First-principles data

According to r2SCAN meta-GGA, a neutral Rh vacancy (11-fold site) in ZrRh3Ge2 (space group P63/mmc) (36-atom cell) has a N(E) within ~0.4 eV of E_F of 0.404 states/eV per atom.

At the DFT-LDA level, monoclinic lanthanum aluminum silicide La2AlSi (space group P21/m) (remark: doubtful: it includes the strain energy of another functional's geometry) shows a formation energy from the elements of -0.55 eV atom⁻¹.

According to DFT (PBEsol), scheelite-type gadolinium vanadate has a cell length a of 5.046 Å and a lattice parameter c of 11.29 Å.

According to r2SCAN meta-GGA, the (10-10) surface of Sc3Cu3SiGe2 (space group P-62m) (5.6 Å film) has a mean distance to the closest neighbouring atom of 2.552 Å, a film thickness measured between the outermost atomic centers of 4.548 Å and a min. internuclear distance of 2.449 Å.